Simulation summary

Task: estimate the PBEsol result for a substitutional Si impurity at the Sb site in trigonal SrMn2Sb2 [P-3m1] (substitution level 1/12).
Answer: substitution energy 0.65 eV

Q: What does PBEsol give for a neutral Ge vacancy defect (next to 3 Ca and 6 Mg) in trigonal CaMgGe [P31m] (supercell of 27 atoms) (remark: doubtful)?
A: The net spin moment of the cell is 0.209 μB and the largest spin moment on one atom is 0.009 μB.

Task: estimate the N12 result for monoclinic HfTiSSe3 [Pm].
Answer: computed band gap 0.00 eV

Task: estimate the r²SCAN result for monoclinic Gd3YSc4O12 [Pm].
Answer: formation energy -3.82 eV/atom

Q: What does MS-PBEl give for tetragonal Y2HfN3 [I4/mmm]?
A: The density of states within about 0.4 eV of the Fermi level is 0.175 states/eV per atom.

Task: estimate the SOGGA result for the (110) surface of YScGe2 [Pmc21] (9.4 Å film).
Answer: work function 3.05 eV

Task: estimate the r²SCAN result for Cu substituting for Pb (site 1 of 2) in Pb2ZrNbO6 [R3m] (1 in 8).
Answer: substitution energy 0.77 eV

Q: What does HSE06 give for the (100) surface of TlHBr2 [I4/mcm] (11.0 Å film)?
A: The distance between the film's outermost nuclei is 10.10 Å and the shortest distance between two atoms is 1.499 Å.